First-principles data

Formula & Functional & Remark & Result \\
\hline
amorphous Ge44Te24Se18S14 & r2SCAN & a learned potential made the glass & static relative permittivity 21.6 \\
amorphous Al0.72Si0.28O1.276N0.243 & r2SCAN+rVV10 & a learned potential made the glass & density 3.000 g/cc; modulus of elasticity 152 GPa; average cation CN 4.40; average bond length d_avg 1.783 Å; formation energy E_f -2.79 eV/atom \\